Computed values

PBEsol (partly with r2SCAN force constants) + T-matrix gives a S<sub>C</sub> center in 4H-silicon carbide (P6<sub>3</sub>mc) (4H polytype, C(h) site, q = 0) (remark: not checked against measurements; from a small supercell, whose images affect the defect strongly) a resonant frequency of phonon–defect scattering of 5.9 THz.
r2SCAN ΔSCF on r2SCAN+rVV10 geometries predicts that a surface Ti atom (bonded to 5 N, and to Cl of the adsorbate; level with the adsorbate-free surface's top heavy atom; one of 2 alike) beside intact adsorbed MoO2Cl2 on clean TiN(100) (areal coverage of 0.86 per square nanometer) (remark: its lab check passed, but had no case like this) has a Ti 2p3/2 core-level shift with respect to the substrate line of 0.33 eV, an initial-state term of ΔE<sub>B</sub>(Ti 2p3/2) relative to the substrate line of 0.41 eV and a final-state relaxation term in BE(Ti 2p3/2) − BE(substrate Ti 2p3/2) of -0.08 eV.
r2SCAN+rVV10 predicts that one H2 molecule in hydrogenated amorphous silicon carbide (SiC:H) with 42% H (modelled as Si40C44H60) (at one cell's bottleneck, in a ring of 9 Si and 9 C atoms, centred 1.65 Å from the nearest atom of the undisturbed glass, closest contact H to H 1.85 Å) (remark: the glass is a bond-switching model) has a jump length across the barrier of 4.8 Å, a maximum net displacement of a glass atom in the jump over the barrier of 1.7 Å, an activation energy for that single hop out of the shallower well (coarser computational settings) of 0.64 eV and a single-hop migration barrier from the deeper site (coarser settings) of 0.93 eV.
scalar-relativistic r2SCAN gives an isolated neutral Kr–Sr atom pair (different orbitals for different spins, lowest state found) a total spin squared ⟨S²⟩ at an interatomic distance of 3.5 Å of 0.00, a total spin squared ⟨S²⟩ at an interatomic distance of 3.75 Å of 0.00 and a total spin squared ⟨S²⟩ at an interatomic distance of 4 Å of 0.00.
r2SCAN+rVV10 gives a P<sub>i</sub> center in 3R-molybdenum disulphide (remark: this charge state isn't settled) a d<sub>min</sub>(P–S), q = 0 of 1.92 Å and a d<sub>min</sub>(P–S), q = -1 of 1.89 Å.
HSE06 + transition-state theory with r2SCAN prefactors predicts that oxygen vacancy in amorphous mixed Ga–Zn oxide, metal ratio Ga:Zn = 5:1 (174-atom cell, configuration 6) (remark: a learned potential made the glass; not checked against measurements) has a common logarithm of the defect's effective diffusion coefficient in cm² s⁻¹, 100 °C, E<sub>F</sub> = E<sub>C</sub>, trapping at charge 0 included of -35.4, a common logarithm of the defect's effective diffusion coefficient in cm² s⁻¹, 200 °C, E<sub>F</sub> = E<sub>C</sub>, trapping at charge 0 included of -27.7, a common logarithm of the defect's effective diffusion coefficient in cm² s⁻¹, 300 °C, E<sub>F</sub> = E<sub>C</sub>, trapping at charge 0 included of -22.7 and a common logarithm of the defect's effective diffusion coefficient in cm² s⁻¹, 400 °C, E<sub>F</sub> = E<sub>C</sub>, trapping at charge 0 included of -19.2.
rev-vdW-DF2//r2SCAN+rVV10 predicts that Mo(110) precovered with 0.5 ML O in threefold hollow sites (2×1), with 3.6 Cl/nm² then adsorbed (periodic surface cell, 1.12 nm² in area) (remark: a rebuilt layer, which a real surface needn't reach; r2SCAN+rVV10 missed its lab check on level shifts) has a work function of 5.38 eV and a shift in work function (ΔΦ) caused by the surface modification of 0.05 eV.
ωB97X-D3(BJ) predicts that gaseous RuI(CO)⁺ (triplet, cation of: carbonyliodoruthenium) has a zero point energy (ZPE) of 0.245 eV.
HSE06 hybrid DFT gives O-doped wurtzite Ga<sub>0.75</sub>Sc<sub>0.25</sub>N with O on 12.5% of anion sites and charge-compensating vacancies on 4.17% of cation sites (no applied stress, one SQS realization with cell contents Ga<sub>34</sub>Sc<sub>12</sub>N<sub>42</sub>O<sub>6</sub>) (remark: not checked against measurements) a unit-cell parameter a of 3.288 Å and a unit-cell parameter c of 5.175 Å.
RPBE on r2SCAN geometries predicts that silver diffusing by the vacancy mechanism in AlCTi<sub>2</sub> (P6<sub>3</sub>/mmc) (substitutional on the Al site, paired with V_Al) (remark: the same calculation in r2SCAN missed its lab check) has an activation energy for diffusion with a frozen-in vacancy concentration of 0.68 eV.
rev-vdW-DF2 gives TaBr<sub>2</sub>* on Al-terminated Al<sub>3</sub>Ta(110) a shortest bond from adsorbate Ta to surface Ta of 2.69 Å, a closest Ta(ads)–Al(surf) contact of 2.84 Å and a tantalum–bromine bond length in the adsorbate of 2.51 Å.
LDA on r2SCAN+rVV10 geometries predicts that a freestanding (001)-oriented tetragonal HfO<sub>2</sub> (P42/nmc) thin film with a thickness of 6 cation layers (indexing cell 3.6 Å × 3.6 Å × 5.2 Å, HCl uptake of 1 per 25 Å² per side) (remark: not checked against measurements; the film left that phase as it relaxed, and what it became depends on the search) has a slab energy in excess of the bulk crystal and free HCl at 0 K, divided by the total area of both surfaces of 0.156 J/m2, an excess energy over the bulk monoclinic (P21/c) polymorph and free HCl molecules at 0 K of 155.9 meV per cation and an average adsorption energy E<sub>ads</sub> per HCl molecule, referenced to the clean slab (negative if favourable) of -2.526 eV.